rhombohedral antimony tritelluride, B_Te, Wyckoff position 6c, coordinated by 3 Sb at an average distance of 3.00 Å, most favourable growth conditions, Δμ_B = 0 eV and Δμ_Te = -0.22 eV relative to the elemental phases; r2SCAN+rVV10 with HSE06 band edges (remark: an unsure finite-size correction; not checked against measurements); E_f(q = -2, EF = E_VBM) 3.14 eV; E_f(q = -3, EF = E_VBM) 3.50 eV; formation energy ΔEf with the Fermi level at the center of the bandgap 2.71 eV